Computed values

BeCdGeS2O2 (space group C2) by SCAN0 → energy of mixing ΔE_mix (reference states: BeCdGeO4 and BeCdGeS4, both in space group I-4) 42.71 meV/atom